First-principles data

Task: estimate the r2SCAN result for a dilute Sn solute in Co3NiSi8 (Pm-3m).
Answer: heat of solution of Sn 1.49 eV, heat of solution of Sn at saturation 1.49 eV and change of volume by one atom of Sn 10.4 Å³

Task: estimate the r2SCAN result for a dilute Sn impurity in C2NTa4 (R-3m, No. 166).
Answer: heat of solution of Sn 2.73 eV, heat of solution of Sn at saturation 2.73 eV and change of volume by one atom of Sn 2.9 Å³